Simulation summary

| Crystal | Symmetry | Functional | Theoretical smallest direct band-gap energy E_g,dir [eV] |
|---|---|---|---|
| LiV(HPO4)2 | P21212 | hybrid DFT (HSE06) | 3.09 |